Computed values

Mg5Pd6Au (Immm); DFT (r2SCAN); 11 component of the elastic stiffness tensor in Voigt notation 175 GPa; 12 component of the elastic stiffness tensor in Voigt notation 103 GPa; 13 component of the elastic stiffness tensor in Voigt notation 76.6 GPa; 22 component of the elastic stiffness tensor in Voigt notation 138 GPa; 23 component of the elastic stiffness tensor in Voigt notation 102 GPa; 33 component of the elastic stiffness tensor in Voigt notation 169 GPa
LaPtGa2Al4 (P4/mmm); DFT (r2SCAN); 11 component of the elastic stiffness tensor in Voigt notation 197 GPa; 12 component of the elastic stiffness tensor in Voigt notation 41.8 GPa; 13 component of the elastic stiffness tensor in Voigt notation 66.3 GPa; 33 component of the elastic stiffness tensor in Voigt notation 169 GPa; 44 component of the elastic stiffness tensor in Voigt notation 69.7 GPa; 66 component of the elastic stiffness tensor in Voigt notation 52.1 GPa
PdSn₂ (Fm-3m); DFT (r2SCAN); 11 component of the elastic stiffness tensor in Voigt notation 124 GPa; 12 component of the elastic stiffness tensor in Voigt notation 74.0 GPa; 44 component of the elastic stiffness tensor in Voigt notation 24.2 GPa
C₅H₉NS₂ (P-1); r²SCAN+rVV10; 11 component of the elastic stiffness tensor in Voigt notation 17.0 GPa; 12 component of the elastic stiffness tensor in Voigt notation 8.6 GPa; 13 component of the elastic stiffness tensor in Voigt notation 7.8 GPa; 22 component of the elastic stiffness tensor in Voigt notation 22.6 GPa; 23 component of the elastic stiffness tensor in Voigt notation 6.1 GPa; 33 component of the elastic stiffness tensor in Voigt notation 19.8 GPa
AgIr₄S₈ (C2/m); DFT (r2SCAN); 11 component of the elastic stiffness tensor in Voigt notation 155 GPa; 12 component of the elastic stiffness tensor in Voigt notation 82.5 GPa; 13 component of the elastic stiffness tensor in Voigt notation 86.4 GPa; 22 component of the elastic stiffness tensor in Voigt notation 229 GPa; 23 component of the elastic stiffness tensor in Voigt notation 74.1 GPa; 33 component of the elastic stiffness tensor in Voigt notation 220 GPa
Ti2Te (C2/m); DFT (r2SCAN); 46 component of the elastic stiffness tensor in Voigt notation -2.2 GPa
thallium tetrafluoroaluminate (P4/mmm); DFT (r2SCAN); 11 component of the elastic stiffness tensor in Voigt notation 178 GPa; 12 component of the elastic stiffness tensor in Voigt notation 34.8 GPa; 13 component of the elastic stiffness tensor in Voigt notation 33.9 GPa; 33 component of the elastic stiffness tensor in Voigt notation 91.0 GPa; 44 component of the elastic stiffness tensor in Voigt notation 17.0 GPa; 66 component of the elastic stiffness tensor in Voigt notation 36.8 GPa
Mg₆Ga₅Sn (Cmmm); DFT (r2SCAN); 11 component of the elastic stiffness tensor in Voigt notation 81.6 GPa; 12 component of the elastic stiffness tensor in Voigt notation 28.6 GPa; 13 component of the elastic stiffness tensor in Voigt notation 40.0 GPa; 22 component of the elastic stiffness tensor in Voigt notation 82.6 GPa; 23 component of the elastic stiffness tensor in Voigt notation 40.5 GPa; 33 component of the elastic stiffness tensor in Voigt notation 95.9 GPa